First-principles data

Task: estimate the r2SCAN result for N on O's site in amorphous In-Ga oxide (In:Ga = 2:1) (at an O site originally bonded to Ga at 1.85 Å, In at 2.17 Å, In at 2.18 Å, Ga at 2.23 Å) (remark: a learned potential made the glass; not checked against measurements, and a related check on crystals missed; one site in one model).
Answer: transition level (1+/1−) above E$_v$ 0.88 eV

Q: What does PBEsol give for randomly placed N atoms on C sites in TaC (space group Fm-3m) (12.0 per 100 lattice sites, or 24% of the C sites)?
A: The volumetric mass density is 14.8 g/cc and the volumetric strain with respect to the ideal crystal with an equal number of sites (error bar of at least 0.5 percentage points) is -0.8 %.

Task: estimate the rev-vdW-DF2 result for Hf(OtBu)4 adsorbed on bare Mo(110) (associative (non-dissociative) adsorption at 0.65 nm⁻²).
Answer: shortest bond from adsorbate Hf to surface Mo 2.79 Å

Task: estimate the transition-state theory with Eckart tunneling on CCSD(T)//ωB97X-D3(BJ) result for the gas-phase reaction SiCl(CH3)3 + cyclo[NHSiH2NHSiH2] → Si(CH3)3(NHSiH2NHSiH2Cl) (second reactant: a molecular model of a silazane ring of two Si; surface modeled: silicon nitride) (remark: not checked against measurements; a structure keeps a stray imaginary mode).
Answer: log₁₀[k$_∞$(100 °C)/(cm³ molec⁻¹ s⁻¹)] -29.3, log₁₀[k$_∞$(200 °C)/(cm³ molec⁻¹ s⁻¹)] -26.4, log₁₀[k$_∞$(300 °C)/(cm³ molec⁻¹ s⁻¹)] -24.5 and log₁₀[k$_∞$(400 °C)/(cm³ molec⁻¹ s⁻¹)] -23.1